DFT results

Compound & Space group & System & Theory & Result \\
\hline
hexagonal gadolinium gold gallium phosphide Gd$_2$Au$_2$GaP & #187 & at a pressure of 8 GPa & r2SCAN meta-GGA & V/N 19.6 Å³/atom \\
LaFeSi & P4/nmm & at 10 GPa & DFT (PBEsol) & volumetric change -10.50 % \\
tetragonal rhodium dioxide (RhO$_2$) & #136 & - & DFT-LDA & D(E) averaged from about 0.2 eV below to about 0.2 eV above E$_F$ 0.573 states/eV per atom \\
monoclinic Ti$_3$GeO$_8$ & #3 & at the lattice parameters of Sn$_3$GeO$_8$ & PBEsol+U & m$_e$* 1.33 m_0 \\